First-principles data

splitting of TiH(NH)F* into TiHF* + NH* on the mixed nitrogen/titanium-terminated TiN(100) surface by rev-vdW-DF2 (remark: the saddle has no imaginary mode on a rigid slab) → stretched Ti-N bond length in the TS geometry (bond breaking) 4.14 Å, net Bader charge of the adsorbate at the transition state -0.61 e, ZPE(TS) − ZPE(reactant state) -0.02 eV